First-principles data

| Crystal | Functional | Remark | Result |
|---|---|---|---|
| non-crystalline 48.5HfO₂·22La₂O₃·21.2Sc₂O₃·8.3Ta₂O₅ | r²SCAN | a learned potential made the glass | static dielectric constant 22.1 |
| non-crystalline (SnO₂)₀.₆₇(ZnO)₀.₃₃ | r2SCAN+rVV10 | a learned potential made the glass | density 6.313 g/cm³; Young's modulus 118 GPa; mean coordination of the cations 5.33; mean bond length 2.045 Å; formation energy -1.70 eV/atom |